- TaMnSi (space group P-62m): DFT-r2SCAN elastic constant C11 302 GPa, elastic constant C12 68.5 GPa, elastic constant C13 136 GPa, elastic constant C33 240 GPa, elastic constant C44 165 GPa
- GeB2O3F2 (space group P31m): r2SCAN+rVV10 Ge 4s PDOS per atom integrated over occupied states 1.8, Ge 4s-band center vs. VBM (occupied states) -3.97 eV, Ge 4p PDOS per atom integrated over occupied states 1.1, Ge 4p-band center vs. VBM (occupied states) -3.42 eV, B 2p PDOS per atom integrated over occupied states 1.0, B 2p-band center vs. VBM (occupied states) -6.52 eV
- Fr2Cd2Te3 (space group C2/m): DFT-r2SCAN r2SCAN gap without SOC 1.26 eV
- Cs2MnTe3 (space group Cmcm): r2SCAN+rVV10 NN Mn–Te separation 2.62 Å, NN Cs–Te separation 3.79 Å